crystal; symmetry; theory; ρ [g cm⁻³]; energy above the lowest-energy combination of other phases [meV per atom]; cohesive energy [eV atom⁻¹]
OsSi22O44(PO4); C2; DFT-r2SCAN; 2.81; 69; 6.32